First-principles data

r2SCAN+rVV10 predicts that AlMgSe2Br [P3m1, #156] has a ρ of 3.90 g cm⁻³, an energy relative to the most stable decomposition products of 12 meV per atom and a cohesion energy of 3.80 eV/atom.
PBE predicts that the Y-Co-In compound YCoIn5 [P4/mmm, #123] has a ρ of 7.56 g cm⁻³, an energy relative to the most stable decomposition products of 0 meV per atom, a cohesion energy of 3.22 eV/atom and a density of states at the Fermi energy of 0.36 per eV per atom.
r²SCAN predicts that VFe4AlSi2 [P4/mmm] has a ρ of 6.95 g cm⁻³, an energy relative to the most stable decomposition products of -36 meV per atom, a cohesion energy of 4.90 eV/atom and a density of states at the Fermi energy of 0.02 per eV per atom.
r2SCAN+U gives FeNbO4 [P-421m] a ρ of 5.29 g cm⁻³ and an energy relative to the most stable decomposition products of 23 meV per atom.
r2SCAN+rVV10 predicts that the cesium bismuth copper sulfide CsBi2CuS4 [C2/m, #12] has a ρ of 5.85 g cm⁻³ and a cohesion energy of 3.40 eV/atom.
PBE predicts that layered perovskite VSr2O4 has a ρ of 5.17 g cm⁻³, an energy relative to the most stable decomposition products of 6 meV per atom, a cohesion energy of 5.77 eV/atom and a density of states at the Fermi energy of 0.32 per eV per atom.
r²SCAN gives C49 HfSi2 [Cmcm] a ρ of 8.02 g cm⁻³, an energy relative to the most stable decomposition products of 10 meV per atom, a cohesion energy of 5.79 eV/atom and a density of states at the Fermi energy of 0.21 per eV per atom. Experimentally, it has a density of 7.97 g/cm³ (C49).
r²SCAN predicts that LiCuO [I4/mmm] has a ρ of 4.26 g cm⁻³ and a cohesion energy of 4.07 eV/atom.
r2SCAN+D4 predicts that TaTeSe [C2/m] has a ρ of 8.69 g cm⁻³ and a density of states at the Fermi energy of 0.476 per eV per atom.
r2SCAN+U gives Cu2Ni3O8 [R-3m] a ρ of 5.36 g cm⁻³, an energy relative to the most stable decomposition products of 122 meV per atom and a density of states at the Fermi energy of 0.32 per eV per atom.
r²SCAN gives CuMn(TeO3)2 [P21/c] a ρ of 6.19 g cm⁻³, an energy relative to the most stable decomposition products of 80 meV per atom and a cohesion energy of 4.05 eV/atom.
r2SCAN+U+rVV10 predicts that the cesium vanadium chloride CsVCl3 [P6_3/mmc, #194] has a ρ of 3.60 g cm⁻³ and an energy relative to the most stable decomposition products of -62 meV per atom.
r2SCAN+rVV10 predicts that the manganese tantalum niobium sulfide MnTa2NbS8 [Pmm2, #25] has a ρ of 5.55 g cm⁻³, an energy relative to the most stable decomposition products of 69 meV per atom, a cohesion energy of 5.35 eV/atom and a density of states at the Fermi energy of 0.42 per eV per atom.
r²SCAN gives Ba2CrRuO6 [R-3m] a ρ of 6.44 g cm⁻³, an energy relative to the most stable decomposition products of 8 meV per atom and a cohesion energy of 5.50 eV/atom.
r2SCAN+U gives the iron fluoride Fe4F13 [C2, #5] a ρ of 3.47 g cm⁻³.
r²SCAN predicts that Rb5LuO8 [I-4, #82] has a ρ of 4.52 g cm⁻³, an energy relative to the most stable decomposition products of 30 meV per atom and a cohesion energy of 3.73 eV/atom.